DFT results

Within DFT (r2SCAN), Be2Ge2AsP3 [C2] is found to have a density of 3.81 g/cm³, an energy above competing phases of 4 meV/atom and a cohesive energy of 3.86 eV/atom.
Ra4Hg4As [P-3m1] was studied in r2SCAN+D4, where its bulk modulus equals 17 GPa.
Within DFT (PBEsol), LaCoAl [C2/m] is found to have a volume of 19.4 Å³/atom.
Zn3FeO4 [Pmn21] was studied in r2SCAN+U, where its net moment equals 0.00 μB/atom.